Formula  Space group  Case  Theory  Result  measured
Ga2TeSe  -  two-dimensional structure  HSE06@PBE  calculated smallest direct gap 1.945 eV  -
Cs2RbNi3F9  P63/mmc  -  r2SCAN meta-GGA  magnetic moment 0.00 μB/atom  -
CdZnSnO4  Imma  -1.5% uniaxial strain along [100]  HSE06@PBE  calculated smallest direct gap 2.072 eV  -
LaLuO3  P3m1  on the lattice of LaScO3  HSE06 hybrid DFT  calculated band gap 5.77 eV  unstrained LaLuO3 (perovskite, Pnma): optical gap 5.6 eV
Cd6Se5Te  R3  -2% uniaxial strain along [0001]  DFT-LDA  lattice constant a 7.503 Å; lattice constant c 20.70 Å; density 5.908 g/cm³; mean distance to the nearest neighbour 2.615 Å; shortest distance from Se to its first shell of neighbours 2.593 Å; longest distance from Se to its first shell of neighbours 2.628 Å  -
Hf3CN2  P2/m  -  PET-OMAD-S (machine-learned potential)  formation energy -1.69 eV/atom  -
wurtzite BP  P63mc  -  DFT-LDA  calculated band gap 0.80 eV  BP (F-43m): band gap 2.1 eV
In2AsP  P3m1  -  rSCAN  volume 26.9 Å³/atom  -